First-principles data

crystal & space group & theory & result \\
\hline
Mg5RuZn6 & Cmmm & r2SCAN & mean Bader charge (Mg) 1.55 e; mean Bader charge (Ru) -0.99 e; mean Bader charge (Zn) -1.12 e \\
V5FeSi2 & P-4m2 & r2SCAN & mean Bader charge (V) 0.61 e; mean Bader charge (Fe) -0.56 e; mean Bader charge (Si) -1.25 e \\
Cs2Sb2OF10 & P2/c & r2SCAN & mean Bader charge (Cs) 0.96 e; mean Bader charge (Sb) 3.35 e; mean Bader charge (O) -1.26 e; mean Bader charge (F) -0.74 e \\
PdPt2Br6 & C2/c & r2SCAN+rVV10 & mean Bader charge (Pd) 0.45 e; mean Bader charge (Pt) 0.36 e; mean Bader charge (Br) -0.20 e \\
InGeF5 & Immm & r2SCAN & mean Bader charge (In) 2.22 e; mean Bader charge (Ge) 1.61 e; mean Bader charge (F) -0.77 e \\
BaMg2AuGe & I4mm & r2SCAN & mean Bader charge (Ba) 1.25 e; mean Bader charge (Mg) 1.46 e; mean Bader charge (Au) -2.06 e; mean Bader charge (Ge) -2.10 e \\
ScNiSn & P-62m & r2SCAN & mean Bader charge (Sc) 1.53 e; mean Bader charge (Ni) -1.07 e; mean Bader charge (Sn) -0.46 e \\
K2CeUN4 & P2/m & r2SCAN & mean Bader charge (K) 0.77 e; mean Bader charge (Ce) 2.02 e; mean Bader charge (U) 2.47 e; mean Bader charge (N) -1.51 e \\
C6H4Cl8N2P4 & P21/c & r2SCAN+rVV10 & mean Bader charge (C) 0.11 e; mean Bader charge (H) 0.08 e; mean Bader charge (P) 1.80 e; mean Bader charge (N) -1.86 e; mean Bader charge (Cl) -0.56 e \\
Sc3Rh2Sn & P4/mmm & r2SCAN & mean Bader charge (Sc) 1.51 e; mean Bader charge (Rh) -1.72 e; mean Bader charge (Sn) -1.10 e \\
Mg2SnGeP4 & I-4 & r2SCAN & mean Bader charge (Mg) 1.62 e; mean Bader charge (Sn) 1.03 e; mean Bader charge (Ge) 0.80 e; mean Bader charge (P) -1.27 e \\
Ca3Ge & P21/m & r2SCAN & mean Bader charge (Ca) 0.90 e; mean Bader charge (Ge) -2.70 e \\
CaYAgTe2Se & Cmcm & r2SCAN+rVV10 & mean Bader charge (Ag) 0.03 e; mean Bader charge (Ca) 1.52 e; mean Bader charge (Y) 1.88 e; mean Bader charge (Te) -1.13 e; mean Bader charge (Se) -1.18 e \\
Nb7Se12 & C2/m & r2SCAN+rVV10 & mean Bader charge (Nb) 1.42 e; mean Bader charge (Se) -0.83 e \\
HfNb3(PO4)6 & R3 & r2SCAN & mean Bader charge (Hf) 2.87 e; mean Bader charge (Nb) 2.92 e; mean Bader charge (P) 3.92 e; mean Bader charge (O) -1.47 e \\
Sr3CaIr & C2/c & r2SCAN+rVV10 & mean Bader charge (Sr) 0.77 e; mean Bader charge (Ca) 0.62 e; mean Bader charge (Ir) -2.94 e \\
ordered YTe0.75Se0.25 & R-3m & r2SCAN+rVV10 & mean Bader charge (Y) 1.63 e; mean Bader charge (Te) -1.58 e; mean Bader charge (Se) -1.79 e \\
BaZnB2O5 & C2 & r2SCAN & mean Bader charge (Ba) 1.67 e; mean Bader charge (Zn) 1.35 e; mean Bader charge (B) 2.41 e; mean Bader charge (O) -1.57 e \\
CaBiUO2 & I4mm & r2SCAN & mean Bader charge (Ca) 1.52 e; mean Bader charge (Bi) -1.14 e; mean Bader charge (U) 2.27 e; mean Bader charge (O) -1.33 e \\
ScRh4ZnIn2 & P4/mmm & r2SCAN & mean Bader charge (Sc) 1.60 e; mean Bader charge (Rh) -0.79 e; mean Bader charge (Zn) 0.43 e; mean Bader charge (In) 0.57 e \\
Hf3Co4Si4 & Immm & r2SCAN & mean Bader charge (Hf) 1.64 e; mean Bader charge (Co) -0.60 e; mean Bader charge (Si) -0.63 e \\
Ta6NiAl2 & P-62m & r2SCAN & mean Bader charge (Ta) 0.35 e; mean Bader charge (Ni) -1.65 e; mean Bader charge (Al) -0.22 e \\
FrMnCmSe3 & Cmcm & r2SCAN+rVV10 & mean Bader charge (Fr) 0.81 e; mean Bader charge (Mn) 1.03 e; mean Bader charge (Cm) 1.75 e; mean Bader charge (Se) -1.20 e \\
Ti2AuIn & P4/mmm & r2SCAN & mean Bader charge (Ti) 1.11 e; mean Bader charge (Au) -1.76 e; mean Bader charge (In) -0.45 e \\